* Mn3FeCo10 [Pm]: DFT (r2SCAN) (remark: doubtful) density of states within about 0.4 eV of the Fermi energy 0.821 states/eV per atom, spin polarization near E_F -49.47 %, maximum spin magnetic moment on a single atom 3.393 Bohr magnetons, enthalpy of mixing ΔH_mix from the R3̄m end members Mn₂Co₅ and Fe₂Co₅ -16.31 meV/atom
* NiCr₂B₂ [Immm, #71], cobalt replacing nickel, 1 of 7 replaced: hybrid DFT (HSE06) density of states within about 0.4 eV of the Fermi energy 0.351 states/eV per atom